DFT results

| Compound | Space group | System | Functional | Remark | Result |
|---|---|---|---|---|---|
| (100) surface of β-ZrF4 | - | reaction Zr* + 4 F* + 2 HNMe2(g) → Zr vacancy + ZrF2(NMe2)2(g) + 2 HF(g) at a top Zr atom (originally bonded to 6 F), surface area of 1.54 nm² per cell | ωB97M-V//r2SCAN+rVV10 | r2SCAN+rVV10 missed its lab check on which materials etch | ΔE_rxn per atom removed (overall reaction) 5.84 eV |
| near-interfacial V_O defect containing 2 added F atoms, a-HfO2 on a-In2O3 | - | 5.4 Å into the a-HfO2 from interface 1 | DFT-r2SCAN | one site in one model; not checked against measurements | −ΔE for the capture of 2 free F atoms, with q = 0 before and after capture 12.47 eV |
| zircon-type HfSiO4 | - | P_{Si}, charge 0, spin 1/2, about C2 symmetry, nucleus: O with 1 P at 1.60 Å and 2 Hf at 2.22 to 2.30 Å, 1.6 Å from the atom with the most spin, mean of 2 alike | r2SCAN on HSE06 geometries | this charge is never the stable one; in a test radical the isotropic part was over 25% off the all-electron value | isotropic hyperfine parameter a for ¹⁷O -20.3 MHz; b(¹⁷O) in A∥ = a + 2b -3.96 MHz |
| Cl_i in a-In-Ga-Zn-O (In:Ga:Zn = 1:3:6) | - | charge -1, as a chloride ion, with Cl bonded to In at 2.46 Å, Zn at 2.50 Å, Zn at 2.53 Å, Zn at 2.73 Å | DFT-r2SCAN | a learned potential made the glass | ω_max of the defect (harmonic, host fixed) 288 cm-1; Bader partial charge on that chlorine -0.65 e |
| gas-phase reaction MoH2Cp2 + B(OH)(OSiH3)2 → MoH(OB(OSiH3)2)Cp2 + H2 | - | second reactant: a molecular model of boron's hydroxyl; surface modeled: silica | r2SCAN-D4//ωB97X-D3(BJ) | not checked against measurements | ΔH_rxn at 298 K -2.3 kJ mol⁻¹ |
| β-Si3N4(0001) with 6.0 NH2 and 6.0 NH per nm² | - | etch step (*N)2SiF2 + HF(g) + MeOH(g) → (*N)SiF3 + *NH + CH3OH(g) (HF breaking the Si-N back bond, with MeOH as the proton's relay; once the site has reacted with 1 HF; the site also has a dative bond to *NH2), 1.50 nm² cell | r2SCAN+rVV10 | - | change in zero-point energy from the separated reactants to the transition state 0.15 eV; ΔE_ZPE (separated reactants → separated products) 0.15 eV |
| the reaction Al(CH3CH(CH2)CH3)2* + RuCl2(CO)3* → Al(CH3CH(CH2)CH3)2Cl* + RuCl(CO)3* on Al-terminated RuAl(100) | - | - | harmonic transition-state theory on r2SCAN+rVV10//rev-vdW-DF2 | the same calculation in rev-vdW-DF2 missed its lab check on barriers | lg(kf/s⁻¹) at 200 °C, site-normalised, unit coverages 4.8; lg(kf/s⁻¹) at 300 °C, site-normalised, unit coverages 6.2; lg(kf/s⁻¹) at 400 °C, site-normalised, unit coverages 7.2; log10(k_rev/s⁻¹) at 300 °C, per site at unit coverages -4.2 |
| isolated Sn⁰–W⁰ atom pair | - | lowest-energy spin-unrestricted solution found | scalar-relativistic r2SCAN | - | number of excess majority-spin electrons at a distance of 1.8 Å 4; number of excess majority-spin electrons at a distance of 2 Å 4 |
| Langmuir–Hinshelwood reaction of Ta(NH)Cl4* with H* yielding Ta(NH)Cl3* and HCl* on N-terminated epsilon-TaN(10-11) | - | - | RPBE//rev-vdW-DF2 | a bond is so stretched that an adsorbate may be little more than its pieces; the barrier may be far too high, as the path may not begin at the reactant's lowest pose; only an estimate, as no saddle converged; a reactant or product has no intact minimum | activation energy Ea (reference: reactants adsorbed separately) 2.33 eV |
| Si3Ge (P-4m2) with a substitutional Ga concentration of 3.8×10²⁰/cm³ (1.04% of Si lattice sites) | - | ordered alloy, periodic array of neutral dopants, site beside 2 Si and 2 Ge, at the undoped r2SCAN lattice, site symmetry mm2, no spin-orbit coupling | LAK on r2SCAN geometries | the same calculation in HSE06 missed its lab check; another form is close in energy, and other methods may prefer it | optical m* (undoped host, RBA, same hole density p) 0.340 m_e; rigid-band unscreened plasma energy of the pristine host at equal hole density 1.24 eV |
| rhombohedral-stacked MoSe2 bilayer in the AbA BcB configuration | - | site order: bottom to top, uppercase = anion | HSE06 on r2SCAN+rVV10 geometries | not checked against measurements | calculated band gap Eg 1.75 eV |
| bare InP(001)(2×4) mixed-dimer surface | - | reaction Ga(CH3)3(g) → Ga(CH3)2* + CH3* (dissociative adsorption; Ga(CH3)2 goes to the P atom and CH3 to the In atom) at the two atoms of one dimer (bare In and bare P), A = 2.77 nm² per surface cell | HSE06-D3(BJ)//r2SCAN+rVV10 | not checked against measurements | E_ads of the unreacted molecule (negative = bound) -1.01 eV; ΔE_rxn from the separated reactants to the product -1.32 eV |
| vapor-phase elimination of atomic S from WSCl2 to give WCl2 | - | - | r2SCAN-D4//ωB97X-D3(BJ) | not checked against measurements; a ground state's spin is unsure | bond dissociation energy at 0 K 5.74 eV |
| Co cluster with 5 atoms on Cu(100) | - | unreacted with the surface | RPBE | the same calculation in r2SCAN+rVV10 missed its lab check | energy of the heaped or upright form less the flat-lying form -0.32 eV |
| monoclinic HfO2 | P21/c, #14 | Re_{Hf}, total magnetization (μB): 0 for q = +3, 1 for q = +2 | DD-r2SCAN | such values missed their lab check | emission bandwidth at 0 K for electron capture by a center of charge +3 0.53 eV |
| gaseous HfCl(OH)⁻ | - | doublet, anion of: chloro(hydroxo)hafnium | ωB97X-D3(BJ) | - | distance between the hafnium and chlorine atoms 2.454 Å; distance between the hafnium and oxygen atoms 1.958 Å; ∠Cl–Hf–O 179 deg |
| platinum silicide PtSi | Pnma, #62 | freestanding 0.56 nm thick membrane with (100) surface orientation, made, 8-atomic-layer slab, both surfaces Si-terminated, unrelaxed spacing of 0.96 Å to the subsurface Pt layer, T = 300 K, transport along [001] | PBEsol + non-self-consistent spin-orbit coupling on rescaled r2SCAN geometries | not checked against measurements | width-normalized ballistic conductance at ΔEF = -0.2 eV 4.76 G₀/nm; width-normalized ballistic conductance at ΔEF = -0.1 eV 4.08 G₀/nm; width-normalized ballistic conductance at ΔEF = +0.1 eV 2.84 G₀/nm; width-normalized ballistic conductance at ΔEF = +0.2 eV 2.29 G₀/nm |
| isolated Li⁰–In⁰ atom pair | - | lowest electronic state found, relative to the separated-atom limit | scalar-relativistic ωB97M-V | not checked against measurements | interatomic potential at 0.35 Å 863.0 eV; interatomic potential at 0.4 Å 609.6 eV; interatomic potential at 0.45 Å 444.3 eV; interatomic potential at 0.5 Å 333.3 eV; interatomic potential at 0.6 Å 200.6 eV; interatomic potential at 0.7 Å 125.8 eV |
| amorphous InGaZnO4 | - | O atom (bonded to 2 In, 1 Ga and 1 Zn; 2.79 Å from the defect) at an O vacancy holding one H (charge +1; as H on metal; the missing O was bonded to 2 Ga and 1 Zn; nearest metals Ga at 1.8 Å, Zn at 2.0 Å, Ga at 2.8 Å, Zn at 3.2 Å and In at 3.3 Å) | DFT-r2SCAN | not checked against measurements; a learned potential made the glass; without the cell's charged background, about 0.2 eV higher per unit of positive charge; with the core hole its sign may differ | initial-state O 1s core-level shift (CLS) from the mean O binding energy in the defect-free film 0.34 eV; initial-state O 1s core-level binding energy shift relative to the same atom in the defect-free structure 0.17 eV |
| niobium phosphide NbP | I41md, #109 | - | rev-vdW-DF2 | - | phonon cutoff frequency ν_max, excluding LO–TO splitting 416 cm-1; zero-point vibrational energy (ZPVE) 0.050 eV/atom; S_vib at 298 K per mole of formula units 43.8 J/(mol K) |
| amorphous oxide with a metal composition of In:Ga:Zn = 2:1:3 | - | In atom (neighbours O at 2.11, 2.12, 2.15, 2.21, 2.25 and 2.39 Å; nearest metal Zn at 2.93 Å; 5.15 Å from the defect) at an O vacancy (charge +1; the missing O was bonded to 1 In, 1 Ga and 2 Zn; nearest metals Ga at 1.8 Å, Zn at 2.2 Å, Zn at 2.3 Å, In at 2.5 Å and Zn at 3.5 Å) | HSE06 on r2SCAN geometries | not checked against measurements; a learned potential made the glass; this method's Ga and In couplings were 30 to 70% too small in two measured radicals; the isotropic part lacks core polarization; this form is never the stable one in HSE06 | isotropic part of the ¹¹⁵In hyperfine tensor 40.1 MHz; principal ¹¹⁵In hyperfine coupling constant of least magnitude 37.8 MHz; intermediate-magnitude principal value of the ¹¹⁵In hyperfine tensor 38.4 MHz; ¹¹⁵In hyperfine coupling tensor principal component (largest in magnitude) 44.2 MHz |
| single Ir atom on suspended graphene with a hexavacancy (one C6 ring missing) whose 6 rim atoms are each saturated with one H | - | - | RPBE on r2SCAN+rVV10 geometries | not checked against measurements; a trap on the path costs more to leave; leaving the opening costs more | trans-sheet penetration energy barrier measured from the as-landed position 0.41 eV |
| initially bare Al(100), after adsorbing 6.3 H per nm² | - | removal of one surface atom as Al(g), 1.27 nm² cell | RPBE//r2SCAN+rVV10 | not checked against measurements; an upper bound | E_removal (easiest site found, any ligands from the surface) 3.67 eV |
| gas-phase protolysis MoO2Cl2 + CH3CH(CH3)OH → MoO2(CH3CH(CH3)O)Cl + HCl | - | - | PBE0-D3(BJ)//ωB97X-D3(BJ) | the same calculation in ωB97M-V missed its lab check on activation energies | activation enthalpy at 298 K relative to the separated reactants on the singlet surface 13.6 kJ mol⁻¹ |
| gaseous bis(1-dimethylamino-2-propoxo)nickel (Ni(dmap)2) | - | C atom (bonded to H, O and 2 C; one of 2 alike), in the isolated-molecule limit | r2SCAN on r2SCAN+rVV10 geometries | - | net Bader charge of the carbon atom in the ground state 0.68 e; QTAIM charge of C in the presence of the core hole, including the hole's charge -0.50 e |
| otherwise hydrogen-covered GaN(0001) surface | - | reaction InCH3(g) + NH2* → NH(InH(CH3))* (insertion in a surface bond) at a surface Ga atom, 3/4 ML H, with an H-terminated Ga neighbour, 1.05 nm² supercell | transition-state theory on RPBE//r2SCAN+rVV10 | not checked against measurements; the surface rearranged as it relaxed | log10 of the number of barrier crossings per second per free site from the gas at 1 Torr, 900 °C -2.4; log10 of the number of barrier crossings per second per free site from the gas at 1 Torr, 1100 °C -1.6; log10 k (s⁻¹) for barrier crossing from the adsorbed state, 700 °C -1.0; log10 k (s⁻¹) for barrier crossing from the adsorbed state, 900 °C 1.5; log10 k (s⁻¹) for barrier crossing from the adsorbed state, 1100 °C 3.2 |
| LuRhIn | Pnma | r2SCAN structure, axes b < a < c | HSE06 + Boltzmann transport with a constant mean free path | not checked against measurements | orbital MR (B ⊥ I, Bλ = 100 T nm, three-axis average) 1.9 %; orbital MR (B ⊥ I, Bλ = 1000 T nm, three-axis average) 46 %; longitudinal Lorentz-force magnetoresistance Δρ/ρ0 (three-axis mean, B × mean free path = 100 T nm) 1.1 %; longitudinal Lorentz-force magnetoresistance Δρ/ρ0 (three-axis mean, B × mean free path = 1000 T nm) 21 % |
| bare TiN(100) versus amorphous SiO2 with 4.1 OH per nm² | - | initial uptake of (1-ethyl-1,4-cyclohexadiene)(ethylbenzene)ruthenium after the inhibitor trimethoxy(propyl)silane (100 Pa; a full layer wherever it stays), precursor at 10 Pa | transition-state theory on r2SCAN+rVV10 (no better than guessing on published processes) | this method missed its lab check on sticking probabilities; first steps on ideal surfaces, not a film's selectivity; one patch of a glass that a learned potential made; the limits are for a further step that takes 1 s or no time; the reference surface relaxed to a lower form; the slab has a lower form; this approach missed its lab check on selectivity; uptake on SiO2 is rough; uptake on TiN(100) may be too low | lower bound on log10 of the TiN(100):SiO2 uptake-rate ratio at 150 °C -26.5; lower bound on log10 of the TiN(100):SiO2 uptake-rate ratio at 250 °C -6.6; lower bound on log10 of the TiN(100):SiO2 uptake-rate ratio at 350 °C -5.7; upper bound on log10(r_TiN(100)/r_SiO2) at 150 °C -22.1; upper bound on log10(r_TiN(100)/r_SiO2) at 250 °C 0.6; upper bound on log10(r_TiN(100)/r_SiO2) at 350 °C 1.9 |
| gaseous TeMe(hmds) | - | hmds: bis(trimethylsilyl)amido | PBE0-D3(BJ) | - | dipole moment μ 0.79 D; E_HOMO -5.85 eV; calculated HOMO–LUMO gap 4.99 eV; zero-point vibrational energy (ZPVE) 697.0 kJ mol⁻¹; standard absolute molar entropy, 298 K 595 J/(mol K); ω of the strongest IR band (harmonic) 983 cm-1 |
| the reaction Si3H8* → SiH3SiH2SiH2* + H* on Si-terminated tetragonal MoSi2(112) precovered with 16.9 Si per nm² | - | 1.24 nm² cell | harmonic transition-state theory on optB88-vdW//rev-vdW-DF2 | the same calculation in rev-vdW-DF2 missed its lab check on clean surfaces' barriers; the surface itself rearranges; the layer rearranges into a lower form than its reference; the layer has a lower arrangement that the search missed; counts from the reactant's rearranged layer | log10(kf/s⁻¹) at 200 °C 6.3; log10(kf/s⁻¹) at 300 °C 7.2; log10(kf/s⁻¹) at 400 °C 7.9; log10(k_rev/s⁻¹) at 300 °C, per site at unit coverages -3.3 |
| Be-doped rock-salt MgO (2 Be replacing Mg in 16 formula units) | - | single quasirandom cell, (001) film, biaxial strain ε∥ = +2%, SG P1 | r2SCAN+rVV10 | not checked against measurements | calculated band gap Eg 5.26 eV |
| Cl⁻ + Fe channel in DEA to gaseous FeCl | - | - | r2SCAN-D4//ωB97X-D3(BJ) | not checked against measurements; a ground state's spin is unsure | thermochemical threshold Eth(0 K) 0.32 eV |